DFT results

1. La2Co4SbAs3 (Amm2): WC (remark: doubtful: it includes the strain energy of another functional's geometry) alloy formation enthalpy from the I4/mmm parent compounds LaCo2As2 and LaCo2Sb2 8.450 meV/atom